Simulation summary

Within r²SCAN, a (100) slab of KZn(HPO4)(H2PO4)·H2O (space group P-1, #2) (H-terminated, with O (out of HO2), HO (out of HO2) and HO beneath, from the bulk band edges) is found to have an electron affinity of 2.74 eV.